Computed values

Q: What does r2SCAN give for NiPd2As2 in Ibam?
A: The crystallographic density D_x is 9.11 g cm⁻³, the energy above the convex hull of competing phases is -36 meV/atom, the atomization energy per atom is 4.10 eV atom⁻¹ and the density of states at the Fermi level is 0.39 per eV per atom.

Q: What does r2SCAN give for Ti₃As₄Se₂S₄ in #164?
A: The crystallographic density D_x is 3.99 g cm⁻³, the energy above the convex hull of competing phases is 5 meV/atom, the atomization energy per atom is 4.25 eV atom⁻¹ and the density of states at the Fermi level is 0.15 per eV per atom.

Task: estimate the HSE06 result for a fourfold-coordinated vacancy in HfO₂ at Δμ(O) = −4.33 eV.
Answer: relaxation energy (1st e⁻) 1.35 eV and E_b 0.000 eV

Task: estimate the PBE result for PdMg₃ in #194.
Answer: crystallographic density D_x 3.76 g cm⁻³, energy above the convex hull of competing phases 19 meV/atom, atomization energy per atom 2.46 eV atom⁻¹ and density of states at the Fermi level 0.48 per eV per atom

Task: estimate the PBE barriers and bonds in kinetic Monte Carlo result for Pd(100) strained by +2% and exposed to Au at a flux of 0.2 ML/s at 360 K.
Answer: decimal logarithm of the island density per square centimetre 12.70 and uncoated seed fraction at a nominal thickness of 1 ML 2.64 %

Q: What does vdW-DF3-opt2 give for NaAs₄O₆Br in #160?
A: The crystallographic density D_x is 3.90 g cm⁻³ and the energy above the convex hull of competing phases is 30 meV/atom.

Q: What does PBE give for rocksalt zirconium monoarsenide?
A: The net spin moment is 0.00 μB per atom.

Task: estimate the r2SCAN result for AcRuGe in I41md.
Answer: net spin moment 0.00 μB per atom